{"formula": "Ge/Si(001) heterojunction with Mg on an interfacial Ge or Si site", "case": "1.69×10¹⁴ atoms/cm²", "xc": "r2SCAN", "total energy with the impurity replacing Si in the interior of Si minus that with it at the main interface site [eV]": 0.97, "substitutional dopant energy in the sixth silicon atomic layer from the interface, referenced to the primary interface site [eV]": 0.96, "substitutional impurity energy in the third atomic plane of silicon, referenced to the principal interface site [eV]": 0.89, "site energy when replacing a host atom in the second silicon atomic layer, with the main interface site taken as zero [eV]": 0.88, "energy of the substitutional solute in the first atomic layer on the Si side, relative to the primary interface site [eV]": 0.49, "energy of the substitutional solute in the first atomic layer on the Ge side, relative to the primary interface site [eV]": 0.42}
{"formula": "Pt(001)/GaN(0001) interface with Be on the Ga site", "case": "1.42×10¹⁴ atoms/cm²", "xc": "HSE06", "remark": "a lone dopant may differ; an idealized interface; the same calculation in r2SCAN failed its lab check on Si and Ge", "substitutional impurity energy on the gallium site in the bulk region of GaN, referenced to the principal interface site [eV]": 0.87, "energy on the Ga site in the third GaN atomic layer relative to the main interface site [eV]": 0.23, "energy of the Ga-site substitutional defect in the first atomic layer on the GaN side, relative to the primary interface site [eV]": 0.00}
{"formula": "antimony occupying the arsenic site at the boundary between the In0.25Ga0.75As layer and the underlying GaAs(001)", "case": "1.56×10¹⁴ atoms/cm²", "xc": "r2SCAN", "substitutional impurity energy on the arsenic site in the bulk region of GaAs, referenced to the principal interface site [eV]": 0.00, "relative energy when substituting for As in the 8th GaAs atomic layer (main interface site = 0) [eV]": 0.00, "energy with respect to the main interfacial site when substituting for arsenic in the fourth atomic layer of GaAs [eV]": 0.00, "site energy when replacing arsenic in the second atomic layer of GaAs, with the main interface site taken as zero [eV]": 0.00, "energy of the As-site substitutional defect in the first atomic layer on the In0.25Ga0.75As side, relative to the primary interface site [eV]": 0.04, "substitutional impurity energy on the arsenic site in the bulk region of In0.25Ga0.75As, referenced to the principal interface site [eV]": 0.04}
{"formula": "arsenic replacing germanium or silicon at the interface of NiSi0.5Ge0.5(10-1) on Si0.5Ge0.5(111)", "case": "1.88×10¹⁴ atoms/cm²", "xc": "HSE06", "remark": "an idealized interface; the same calculation in r2SCAN failed its lab check", "substitutional impurity energy on the germanium site in the bulk region of Si0.5Ge0.5, referenced to the principal interface site [eV]": 1.18, "energy on the Si site in the third Si0.5Ge0.5 atomic layer relative to the main interface site [eV]": 0.99, "energy of the Ge-site substitutional defect in the first atomic layer on the NiSi0.5Ge0.5 side, relative to the primary interface site [eV]": 0.00, "substitutional impurity energy on the germanium site in the bulk region of NiSi0.5Ge0.5, referenced to the principal interface site [eV]": 0.66}
{"formula": "Pt(001)/GaN(0001) interface with Ge on the Ga site", "case": "1.42×10¹⁴ atoms/cm²", "xc": "r2SCAN", "remark": "a lone dopant may differ; an idealized interface; this method failed its lab check on Si and Ge", "substitutional impurity energy on the gallium site in the bulk region of GaN, referenced to the principal interface site [eV]": 1.71, "energy to move the impurity from the main interface site to the Ga site in the fifth GaN atomic layer [eV]": 0.86, "energy on the Ga site in the third GaN atomic layer relative to the main interface site [eV]": 0.41, "energy of the Ga-site substitutional defect in the first atomic layer on the GaN side, relative to the primary interface site [eV]": 0.00}
{"formula": "Ge/Si(110) heterojunction with Ga on an interfacial Ge or Si site", "case": "1.59×10¹⁴ atoms/cm²", "xc": "HSE06", "total energy with the impurity replacing Si in the interior of Si minus that with it at the main interface site [eV]": 0.52, "energy of the substitutional solute in the first atomic layer on the Ge side, relative to the primary interface site [eV]": 0.09, "site energy when replacing a host atom in the second germanium atomic layer, with the main interface site taken as zero [eV]": 0.00, "total energy with the impurity replacing Ge in the interior of Ge minus that with it at the main interface site [eV]": -0.07}
{"formula": "Ti-site Ni at the interface of TiSi2(311) (C54 structure) with silicon (111)", "case": "1.3×10¹⁴ atoms/cm²", "xc": "r2SCAN", "remark": "another sort of site lies lower; the contact is strongly strained; an idealized interface; this method failed its lab check", "energy of an interstitial in bulk Si relative to the main interface site [eV]": 1.52, "energy of the substitutional solute in the first atomic layer on the Si side, relative to the primary interface site [eV]": -0.69, "substitutional site energy on the Ti site in the first atomic layer of C54-TiSi2, relative to the main interface site [eV]": 0.00, "energy difference between X_Ti in bulk TiSi2 (C54) and the impurity at the main interface site (bulk minus interface) [eV]": 1.56, "interstitial site energy in the bulk-like region of C54-TiSi2 with respect to the main interface site [eV]": 0.42}
{"formula": "substitutional Y on the Co site at the CoSi2(001)/Si(001) interface (7-fold model)", "case": "1.69×10¹⁴ atoms/cm²", "xc": "HSE06", "remark": "another sort of site lies lower; the contact is strongly strained; a lone dopant may differ; an idealized interface; the same calculation in r2SCAN failed its lab check", "substitutional site energy on the Co site at the interface, relative to the main interface site [eV]": 0.00, "energy of the interstitial configuration at the interface, measured from the primary interface site [eV]": -0.15, "substitutional impurity energy on the cobalt site in the bulk region of CoSi2, referenced to the principal interface site [eV]": 4.42}
{"formula": "B-doped TiN(111)/4H-SiC(0001) interface (B on Si site)", "case": "3.05×10¹⁴ atoms/cm²", "xc": "HSE06", "remark": "an idealized interface; the same calculation in r2SCAN failed its lab check on Si and Ge", "energy cost of moving the impurity from the main interface site to an Si site deep inside the 4H polytype of SiC [eV]": 0.73, "E_rel (X_Si, layer 3 of 4H-SiC) vs. main interface site [eV]": 0.45, "energy of the impurity substituting for Si in the first atomic layer of 4H-SiC, relative to the main interface site [eV]": 0.00}
{"formula": "B-doped ZrSi(001)/Si(111) interface (B on Si site)", "case": "1.95×10¹⁴ atoms/cm²", "xc": "HSE06", "remark": "a nearly equal site gives another shift; the contact is strongly strained; a lone dopant may differ; an idealized interface; the same calculation in r2SCAN failed its lab check", "total energy with the impurity replacing Si in the interior of Si minus that with it at the main interface site [eV]": 0.86, "substitutional impurity energy in the third atomic plane of silicon, referenced to the principal interface site [eV]": 0.36, "site energy when replacing a host atom in the second silicon atomic layer, with the main interface site taken as zero [eV]": 0.00, "energy of the Si-site substitutional defect in the first atomic layer on the ZrSi side, relative to the primary interface site [eV]": 0.08, "substitutional impurity energy on the silicon site in the bulk region of ZrSi, referenced to the principal interface site [eV]": 0.58}
{"formula": "interstitial O atom at the interface between C54-TiSi2(111) and the Si(001) substrate", "case": "1.12×10¹⁴ atoms/cm²", "xc": "r2SCAN", "remark": "an idealized interface; this method failed its lab check", "energy of an interstitial in bulk Si relative to the main interface site [eV]": 0.83, "energy of the interstitial configuration at the interface, measured from the primary interface site [eV]": 0.00, "interstitial site energy in the bulk-like region of C54-TiSi2 with respect to the main interface site [eV]": 2.47}
{"formula": "Pt impurity at the Sc site of the ScSi(010)/Si(001) heterointerface", "case": "1.69×10¹⁴ atoms/cm²", "xc": "r2SCAN", "remark": "another sort of site lies lower; an idealized interface; this method failed its lab check", "total energy with the impurity replacing Si in the interior of Si minus that with it at the main interface site [eV]": 1.34, "site energy when replacing a host atom in the second silicon atomic layer, with the main interface site taken as zero [eV]": -0.31, "energy of the Sc-site substitutional defect in the first atomic layer on the ScSi side, relative to the primary interface site [eV]": 0.00, "site energy when replacing scandium in the second atomic layer of ScSi, with the main interface site taken as zero [eV]": 0.96, "substitutional impurity energy on the scandium site in the bulk region of ScSi, referenced to the principal interface site [eV]": 0.81, "substitutional impurity energy on the silicon site in the bulk region of ScSi, referenced to the principal interface site [eV]": 0.46}
{"formula": "P in place of Si at the interface of SiO2 on Si(110), abrupt model", "case": "1.59×10¹⁴ per cm²", "xc": "HSE06", "remark": "a nearly equal site gives another shift; energies inside the oxide are probably several eV too high; an idealized interface; this method failed its lab check", "total energy with the impurity replacing Si in the interior of Si minus that with it at the main interface site [eV]": 0.00, "site energy when replacing a host atom in the second silicon atomic layer, with the main interface site taken as zero [eV]": 0.00, "substitutional impurity energy on the silicon site in the bulk region of SiO2, referenced to the principal interface site [eV]": 4.46}
{"formula": "Sn substituting for Si at the C54-TiSi2(010)/Si(001) interface", "case": "1.35×10¹⁴ atoms/cm²", "xc": "HSE06", "remark": "the contact is strongly strained; an idealized interface; the same calculation in r2SCAN failed its lab check", "total energy with the impurity replacing Si in the interior of Si minus that with it at the main interface site [eV]": 0.49, "substitutional impurity energy in the third atomic plane of silicon, referenced to the principal interface site [eV]": 0.27, "site energy when replacing a host atom in the second silicon atomic layer, with the main interface site taken as zero [eV]": 0.00, "energy of the substitutional solute in the first atomic layer on the Si side, relative to the primary interface site [eV]": 0.08, "energy difference between X_Si in bulk TiSi2 (C54) and the impurity at the main interface site (bulk minus interface) [eV]": 0.89}
{"formula": "O in place of As or P at the interface of In0.5Al0.5As on InP(001)", "case": "1.43×10¹⁴ per cm²", "xc": "r2SCAN", "substitutional impurity energy on the phosphorus site in the bulk region of InP, referenced to the principal interface site [eV]": 0.31, "ΔE (replacing P in InP atomic layer 6, with respect to the main interface site) [eV]": 0.31, "energy with respect to the main interfacial site when substituting for phosphorus in the fourth atomic layer of InP [eV]": 0.30, "site energy when replacing phosphorus in the second atomic layer of InP, with the main interface site taken as zero [eV]": 0.30, "energy of the As-site substitutional defect in the first atomic layer on the In0.5Al0.5As side, relative to the primary interface site [eV]": 0.00, "substitutional impurity energy on the arsenic site in the bulk region of In0.5Al0.5As, referenced to the principal interface site [eV]": -0.46}
{"formula": "Bi-doped NiGe(101)/Ge(111) interface (Bi on Ge site)", "case": "1.79×10¹⁴ atoms/cm²", "xc": "HSE06", "remark": "an idealized interface; the same calculation in r2SCAN failed its lab check", "total energy with the impurity replacing Ge in the interior of Ge minus that with it at the main interface site [eV]": 1.39, "substitutional impurity energy in the third atomic plane of germanium, referenced to the principal interface site [eV]": 0.95, "energy of the Ge-site substitutional defect in the first atomic layer on the NiGe side, relative to the primary interface site [eV]": 0.00, "substitutional impurity energy on the germanium site in the bulk region of NiGe, referenced to the principal interface site [eV]": 0.95}